With r2SCAN meta-GGA, we obtain for Zr2CrPt (space group #123) a Zr-site μ_spin magnitude (incl. SOC) of 0.25 μB, a Cr-site μ_spin magnitude (incl. SOC) of 1.48 μB and a net spin moment with SOC of 0.73 μB per formula unit.
Calculations on Ag4Au4Al (space group #139) with r2SCAN meta-GGA yield a mean Ag Bader volume of 16.1 Å3, a mean Au Bader volume of 20.4 Å3 and a mean Al Bader volume of 8.1 Å3.